Computed values

Ca$_2$Ag$_2$CoO$_2$S$_2$ (I4/mmm) by DFT-PBEsol => spin polarisation near the Fermi level -73.54 %
CsCl-type TiCo by LDA (VWN) => net magnetic moment 0.14 μB/atom
ferroelectric lithium tantalate, substitutional Ba on the Ta site, site fraction 1/8 by AM05 => net spin moment of the cell 3 μB, largest spin moment on one atom 0.551 μB
Hf$_4$NiAl (I422), substitutional Ga on the Al site, site fraction 1/4 by DFT-r2SCAN => density of states within about 0.4 eV of the Fermi level 1.046 states/eV per atom
2H-niobium diselenide, substitutional Mg on the Nb site, site fraction 1/8 by rev-vdW-DF2 (remark: doubtful: it includes the strain energy of another functional's geometry) => substitution energy 1.96 eV
CsCu3S2 (P-3m1), neutral Cs vacancy, 36-atom cell, from the pure elements by DFT-r2SCAN => formation energy 3.46 eV
LaPt4Ge12 (Im-3), neutral H interstitial, 34-atom cell, from the pure elements by DFT-PBEsol => formation energy 0.26 eV
MoCo$_2$Pt (I$\bar{4}$m2) by DFT-PBEsol => lowest optical phonon at the zone centre (negative if imaginary) 156.4 cm⁻¹